{"formula": "(001) RhRu2 surface", "sg": "Cmcm", "case": "slab thickness = 10.7 Å", "xc": "WC", "density of states within about 0.2 eV of the Fermi energy [states/eV per atom]": 1.320}
{"formula": "SnO2", "sg": "P3221", "case": "(0001) surface, 8.3 Å film", "measured": "bulk SnO2 (P42/mnm): band gap = 3.6 eV (bulk)", "xc": "PBE", "computed band gap [eV]": 1.5}